DFT results

reaction Si2H6* → 2 SiH3* on Rh(111) precovered with 1.3 hfac per nm², 1.57 nm² cell, hfac: hexafluoroacetylacetonate
functional: r2SCAN+rVV10//rev-vdW-DF2
remark: the same calculation in rev-vdW-DF2 missed its lab check on clean surfaces' barriers; it may split as it lands; the path may rise further; only an estimate, as no saddle converged; the slab's lower magnetic state isn't used; further bonds break past the saddle
transition-state energy relative to the adsorbed reactant: 0.04 eV

the reaction CH3CH2OH* → CH2CH2OH* + H* on Ru(0001) precovered with 2.9 PF3 per nm², 1.02 nm² cell
functional: optB88-vdW//rev-vdW-DF2
remark: the same calculation in rev-vdW-DF2 missed its lab check on clean surfaces' barriers
transition-state energy relative to the adsorbed reactant: 0.73 eV
reverse barrier referenced to the products adsorbed separately: 0.75 eV
TS energy shift, covered minus clean surface, gas-referenced: -0.22 eV

Al(C2H5)3* → Al(C2H5)2* + C2H5* on Al-terminated θ-CuAl2(001) with 6.2 preadsorbed I atoms per nm², 1.46 nm² cell
functional: RPBE//rev-vdW-DF2
remark: the reactant is unbound in this method, so this means little
transition-state energy relative to the adsorbed reactant: 1.90 eV

reaction Ir(C2H4)2(acac)* → Ir(C2H4)2* + acac* on Ir(211) precovered with 7.7 CO per nm², 1.82 nm² cell, acac: acetylacetonate
functional: RPBE//rev-vdW-DF2
remark: the barrier may be too high, as the path starts above the reactants' lowest state; DFT didn't follow the whole path; the reactant is unbound in this method, so this means little
transition-state energy relative to the adsorbed reactant: 0.84 eV

surface reaction CH3C(CH)C(CH2)CH3_ads → CH3C(CH)C(CH)CH3_ads + H_ads on RuAl(110), Al/Ru termination
functional: RPBE//rev-vdW-DF2
transition-state energy relative to the adsorbed reactant: 0.49 eV

reaction Hf(CH3O)(MeCp)2(NH)* → Hf(MeCp)2(NH)* + CH3O* on Hf/N-terminated HfN(100)
functional: rev-vdW-DF2
remark: this method missed its lab check; the barrier may be too low, as DFT didn't follow the whole path
transition-state energy relative to the adsorbed reactant: 1.30 eV

SiH3Cl* scission to SiH2Cl* + H* on Si-terminated PtSi (011) (axis convention b < a < c) precovered by 5.1 F nm⁻², 1.58 nm² cell
functional: rev-vdW-DF2
remark: this method missed its lab check on clean surfaces' barriers; the top lies below the separated reactants or products
transition-state energy relative to the adsorbed reactant: 0.44 eV

the reaction CH3CH2CH2* → CH3CHCH2* + H* on Al-terminated Ni2Al3(10-11)
functional: rev-vdW-DF2
remark: this method missed its lab check
transition-state energy relative to the adsorbed reactant: 1.05 eV

SiH3N(CH3)2* → SiH2N(CH3)2* + H* on the Si-terminated CoSi2(111) surface with 3.6 CO/nm² preadsorbed, 1.12 nm² cell
functional: optB88-vdW//rev-vdW-DF2
remark: the same calculation in rev-vdW-DF2 missed its lab check on clean surfaces' barriers
transition-state energy relative to the adsorbed reactant: 0.69 eV

splitting of Al(C2H5)F2* into AlF2* and C2H5* on the NiAl(100) surface with aluminum as the outermost layer
functional: optB88-vdW//rev-vdW-DF2
remark: the same calculation in rev-vdW-DF2 missed its lab check
transition-state energy relative to the adsorbed reactant: 0.56 eV
transition-state energy referenced to the vapor-phase reactant: -2.09 eV

HCO* → CH* + O* on Mo(110) precovered with 10.7 O/nm², 1.12 nm² cell
functional: optB88-vdW//rev-vdW-DF2
remark: the same calculation in rev-vdW-DF2 missed its lab check on clean surfaces' barriers; the layer has a lower arrangement that the search missed
transition-state energy relative to the adsorbed reactant: 0.58 eV
reverse barrier referenced to the products adsorbed separately: 1.92 eV
TS energy shift, covered minus clean surface, gas-referenced: 0.81 eV

CF4* dissociation to CF3* + F* at the (111) surface of platinum
functional: optB88-vdW//rev-vdW-DF2
remark: the same calculation in rev-vdW-DF2 missed its lab check; the program warned about an electronic state
transition-state energy relative to the adsorbed reactant: 2.48 eV
transition-state energy referenced to the vapor-phase reactant: 2.24 eV

reaction Ti(N(CH3)2)Cl* → Ti(N(CH3)2)* + Cl* on Si/Ti-terminated C54-TiSi2(131) (axes a < b < c)
functional: optB88-vdW//rev-vdW-DF2
remark: the same calculation in rev-vdW-DF2 missed its lab check; the saddle has no imaginary mode on a rigid slab
transition-state energy relative to the adsorbed reactant: 1.31 eV

dissociation of Rh(CH2CHCH2)(CO)2* into Rh(CH2CHCH2)(CO)* and CO* on the Al/Rh-terminated RhAl(110) surface precovered with 15.8 Rh atoms per nm², 1.01 nm² cell
functional: r2SCAN+rVV10//rev-vdW-DF2
remark: the same calculation in rev-vdW-DF2 missed its lab check on clean surfaces' barriers; it may split as it lands
transition-state energy relative to the adsorbed reactant: 0.17 eV

Si2Cl6(a) → SiCl2SiCl3(a) + Cl(a) on Si-terminated t-MoSi2(112) predosed to a coverage of 12.1 F atoms/nm², 1.24 nm² cell
functional: rev-vdW-DF2
remark: this method missed its lab check on clean surfaces' barriers; the surface itself rearranges; the layer rearranges into a higher form than its reference, and a lower one may exist; may include a further rebuilding of the surface
transition-state energy relative to the adsorbed reactant: 4.66 eV
transition-state energy referenced to the vapor-phase reactant: 4.09 eV

SiH3F* → SiH2F* + H* on the Ni/Si-terminated NiSi(010) surface (lattice parameters b < a < c)
functional: RPBE//rev-vdW-DF2
remark: the barrier may be too low, as DFT didn't follow the whole path
transition-state energy relative to the adsorbed reactant: 0.17 eV
transition-state energy referenced to the vapor-phase reactant: -0.13 eV

reaction Al(Me-amd)I* → AlI* + Me-amd* on Al/Cu-terminated η2-CuAl(001) (axes b < c < a), Me-amd: N,N'-dimethylacetamidinate
functional: rev-vdW-DF2
remark: this method missed its lab check; the saddle has no imaginary mode on a rigid slab
transition-state energy relative to the adsorbed reactant: 0.96 eV